Simulation summary

| formula | symmetry | theory | E_f [eV atom⁻¹] |
|---|---|---|---|
| Pa1 Ru1 | Cmcm, no. 63 | PBE | -0.58 |